First-principles data

Formula, Space group, Case, Functional, Remark, Theoretical lowest direct band-gap energy E_dir [eV]
CsLiZrF6, P312, "+3% biaxial strain in the (0001) plane, other dimensions held", GGA-PBEsol, -, 6.992
Ag2HgGeSe4, Pmn2_1, using the Ag2HgSnSe4 cell parameters, HSE, -, 0.520
MgAl2Se2S2, C2, -, WC, -, 2.493
C13H6F3I2N, P2_12_12_1, P = 4 GPa, LDA, -, 1.489
Cs4ZnCdSb2H2, Pm, +1% uniaxial strain parallel to [001], GGA-PBEsol, -, 1.272
Sb2Se2Te, R-3m, -, HSE06+D3, -, 0.880
Pb3Sn2HgSe6, C2/m, -, HSE12, doubtful, 0.790
Sc3GaAl3P7, R3m, -, GW (G₀W₀@PBEsol), -, 2.267